DFT results

K2YTlI6 (space group R3) | MVS | average electron effective mass 0.96 mₑ
Hf2 S2 Se4 Zr1 (space group C2) | rVV10 (remark: doubtful) | average electron effective mass 0.55 mₑ
Al3 As1 Sb2 (space group P3m1) | DFT (r2SCAN) | average electron effective mass 0.13 mₑ
CsNa2Sc3Se6 (cesium sodium scandium selenide) (space group Cm) | DFT-PBEsol (remark: doubtful) | average electron effective mass 0.76 mₑ
SrCaAl4O8 (strontium calcium aluminum oxide) (space group Pm) | DFT-PBEsol | average electron effective mass 0.44 mₑ
Ga1 P1 S1 Se3 (space group P1) | DFT-PBEsol | average electron effective mass 0.65 mₑ
Rb2BiSbO4 (space group C2) | DFT (r2SCAN) | average electron effective mass 0.89 mₑ
Ba1 Ga3 H3 Sn3 Sr2 (space group R3) | MS0 | average electron effective mass 0.03 mₑ
MgCdSnS3 (magnesium cadmium tin sulfide) (space group P3m1) | LDA+SOC | average electron effective mass 0.27 mₑ
PbZn3S4 (lead zinc sulfide) (space group P-43m) | HISS+SOC | average electron effective mass 0.52 mₑ
Cs3K2AgSb2 (cesium potassium silver antimonide) (space group R-3m) | DFT (r2SCAN) | average electron effective mass 0.21 mₑ
AuBO2 (space group C2/c) | r2SCAN+D3(BJ) | average electron effective mass 0.77 mₑ
AgInGeTe2S2 (space group C2) | DFT (r2SCAN) (remark: doubtful) | average electron effective mass 0.52 mₑ
Br2 Cl3 Cs2 Hg2 I1 (space group Pm) | DFT-PBEsol | average electron effective mass 0.47 mₑ
SrYAgSe3 (strontium yttrium silver selenide) (space group C2/m) | DFT (r2SCAN) | average electron effective mass 0.42 mₑ
HfTi2Pt4As4 (hafnium titanium platinum arsenide) (space group I-42m) | BEEF-vdW | average electron effective mass 0.38 mₑ
Na2Li2BaP2 (sodium lithium barium phosphide) (space group R-3m) | DFT (LDA) | average electron effective mass 0.36 mₑ
Rb2KTlBr4 (rubidium potassium thallium bromide) (space group P2/m) | DFT (r2SCAN) | average electron effective mass 0.59 mₑ
C1 Ge3 Si3 Sn1 (space group Pmm2) | HISS+SOC (remark: doubtful) | average electron effective mass 0.32 mₑ
Sn2Cl3Br (space group Cmcm) | DFT (LDA) (remark: doubtful) | average electron effective mass 0.93 mₑ
Cd1 Mg1 S1 Te3 Zn2 (space group Pm) | DFT (r2SCAN) | average electron effective mass 0.16 mₑ
MgAgBr3 (magnesium silver bromide) (space group R-3) | mTASK | average electron effective mass 0.64 mₑ
NaKPdC2 (sodium potassium palladium carbide) (space group P3m1) | DFT (r2SCAN) | average electron effective mass 0.32 mₑ
Cd1 S3 Se2 Zn4 (space group R3m) | DFT (LDA) | average electron effective mass 0.12 mₑ